Simulation summary

With r2SCAN, we obtain for trigonal ZrPd3Zn2 (P-3m1) a colour CIELAB (L*) of 72, a colour CIELAB (a*) of 0.00, a colour CIELAB (b*) of 3 and a colour CIELAB (C*) of 3.
With r2SCAN, we obtain for SnNb3S6 (P6322) a colour CIELAB (L*) of 68, a colour CIELAB (a*) of 1, a colour CIELAB (b*) of 0.00 and a colour CIELAB (C*) of 2.
With r2SCAN, we obtain for Pd5SnBi (P4/mmm) a colour CIELAB (L*) of 82, a colour CIELAB (a*) of 0.00, a colour CIELAB (b*) of 6 and a colour CIELAB (C*) of 6.
Calculations on orthorhombic K3Pd2H4 (Cmcm) with r2SCAN yield a colour CIELAB (L*) of 60, a colour CIELAB (a*) of 12, a colour CIELAB (b*) of 24 and a colour CIELAB (C*) of 27.
Calculations on tetragonal La2ZnIn (P4/mmm) with r2SCAN yield a colour CIELAB (L*) of 83, a colour CIELAB (a*) of -7, a colour CIELAB (b*) of 3 and a colour CIELAB (C*) of 8.
Calculations on cubic HfZrFeIr (F-43m) with r2SCAN yield a colour CIELAB (L*) of 75, a colour CIELAB (a*) of 1, a colour CIELAB (b*) of -2 and a colour CIELAB (C*) of 2.
Calculations on monoclinic Ni2Au3Zn4 (C2/m) with r2SCAN yield a colour CIELAB (L*) of 80, a colour CIELAB (a*) of 4, a colour CIELAB (b*) of 1 and a colour CIELAB (C*) of 4.
With r2SCAN, we obtain for monoclinic Ru2Rh (Cm) a colour CIELAB (L*) of 88, a colour CIELAB (a*) of -1, a colour CIELAB (b*) of -1 and a colour CIELAB (C*) of 1.
Calculations on monoclinic Y4NiPd3 (Pm) with r2SCAN yield a colour CIELAB (L*) of 77, a colour CIELAB (a*) of -1, a colour CIELAB (b*) of 5 and a colour CIELAB (C*) of 5.
With r2SCAN, we obtain for Rh3Ge (I4/mcm) a colour CIELAB (L*) of 84, a colour CIELAB (a*) of 0.00, a colour CIELAB (b*) of 2 and a colour CIELAB (C*) of 2.
Calculations on Co2TaAl (Fm-3m) with r2SCAN yield a colour CIELAB (L*) of 76, a colour CIELAB (a*) of -5, a colour CIELAB (b*) of -3 and a colour CIELAB (C*) of 6.
With r2SCAN, we obtain for tetragonal BaSrAl (I4mm) a colour CIELAB (L*) of 78, a colour CIELAB (a*) of 0.00, a colour CIELAB (b*) of 10 and a colour CIELAB (C*) of 10.
With r2SCAN, we obtain for tetragonal PdCu2Zn4 (I4/mmm) a colour CIELAB (L*) of 93, a colour CIELAB (a*) of -4, a colour CIELAB (b*) of 20 and a colour CIELAB (C*) of 20.
Calculations on LaCo3Ni2 (P6/mmm) with r2SCAN yield a colour CIELAB (L*) of 80, a colour CIELAB (a*) of 4, a colour CIELAB (b*) of 0.00 and a colour CIELAB (C*) of 4.
With r2SCAN, we obtain for tetragonal Ag5SF4 (I4/m) a colour CIELAB (L*) of 42, a colour CIELAB (a*) of -3, a colour CIELAB (b*) of -1 and a colour CIELAB (C*) of 3.
Calculations on hexagonal BaZn2Al3 (P6/mmm) with r2SCAN yield a colour CIELAB (L*) of 86, a colour CIELAB (a*) of 0.00, a colour CIELAB (b*) of 0.00 and a colour CIELAB (C*) of 0.00.